Calculated properties

formula	space group	method	result
Ag2Nb4O11	R3c	r²SCAN	shortest Nb–O distance 1.87 Å; shortest Ag–O distance 2.49 Å
CaMn2AsN	Cmcm	r²SCAN	incompressibility 74 GPa
Rb4PdP2S8	P-1	r²SCAN+rVV10 shifted to the HSE06 gap	long-wavelength refractive index 2.04; ε∞ 4.18; index of refraction n for 589 nm light 2.13; birefringence Δn at long wavelengths 0.212; birefringence value (Δn) at λ = 589 nm 0.268; constringence 15
Ca₄PuS₅ (calcium plutonium sulfide)	I4/mmm	r²SCAN	Ca 3d PDOS at EF (states/eV/Ca atom) 0.056; Pu 6d PDOS at EF (states/eV/Pu atom) 0.24; Pu 5f PDOS at EF (states/eV/Pu atom) 1.11; S 3p PDOS at EF (states/eV/S atom) 0.011
Cs₂TcI₂Br₄	I4/mmm	r²SCAN+rVV10	electron occupation of the 4p subshell per bromine atom 5.4; centre of gravity of the occupied Br 4p states with respect to the top of the valence band -2.03 eV
NiRhIr intermetallic	I4mm	r²SCAN	real dielectric function ε1(633 nm) -27; imaginary part of the relative permittivity at 633 nm 29
Ba₅Au₆ intermetallic	Cmmm	r²SCAN	mean Bader effective charge QB of Ba 1.26 e; mean Bader effective charge QB of Au -1.05 e
C₁₄H₁₀O₂N₂Br₂	P-1	r²SCAN+rVV10	average atomic basin volume of carbon from Bader analysis 9.8 Å3; average atomic basin volume of hydrogen from Bader analysis 5.3 Å3; average atomic basin volume of oxygen from Bader analysis 17.2 Å3; average atomic basin volume of nitrogen from Bader analysis 14.2 Å3; average atomic basin volume of bromine from Bader analysis 36.2 Å3
RbAgPu₂Br₈ (rubidium silver plutonium bromide)	P2/m	r²SCAN+rVV10	ΔHf -1.6 eV per atom
NaTaS₂ (sodium tantalum sulfide)	P6₃/mmc	r²SCAN shifted to the HSE06 gap	long-wavelength refractive index 3.13; ε∞ 9.80; index of refraction n for 589 nm light 4.28; birefringence Δn at long wavelengths 0.742; birefringence value (Δn) at λ = 589 nm 1.916; optical absorption edge at 1 μm⁻¹ (direct transitions only) 1.93 eV
SrRu₄B₄ (strontium ruthenium boride)	P4₂/n	r²SCAN	B–B nearest-neighbor distance 1.79 Å; shortest Ru–B distance 2.14 Å; shortest Sr–B distance 2.98 Å
KAg3ZrS4	P-43m	r²SCAN+rVV10	modulus of the sulfur nuclear quadrupole coupling e²Qq/h 9.99 MHz; highest zero-field quadrupole resonance frequency of the S nuclei 5.00 MHz
Ho₂RhGe₂ (holmium rhodium germanide)	C2/m	r²SCAN	shortest Rh–Ge distance 2.48 Å; shortest Ho–Ge distance 2.97 Å
TaPt12Sn3	P4/mmm	r²SCAN	absorption cross section per unit volume of a small sphere in water from 400 to 700 nm 8.7 μm²/μm³; absorption cross section per unit volume of a small sphere in water from 700 to 1350 nm 2.4 μm²/μm³
Ti₄PdIn₅ intermetallic	P4/mmm	r²SCAN	mean Bader effective charge QB of Ti 0.86 e; mean Bader effective charge QB of Pd -0.59 e; mean Bader effective charge QB of In -0.57 e
La₆NTe₅	C2/m	r²SCAN+rVV10	electron occupation of the 5d subshell per lanthanum atom 2.0; EF-referenced center of mass of the occupied La 5d partial DOS -2.68 eV; electron occupation of the 4f subshell per lanthanum atom 0.2; EF-referenced center of mass of the occupied La 4f partial DOS -2.24 eV; electron occupation of the 2p subshell per nitrogen atom 4.0; EF-referenced center of mass of the occupied N 2p partial DOS -3.00 eV